SnGeSiN4 (P21/m), B substituting for Ge, 16.7% B by r²SCAN → total magnetic moment per cell 1 μ_B, highest spin moment of any atom 0.418 μ_B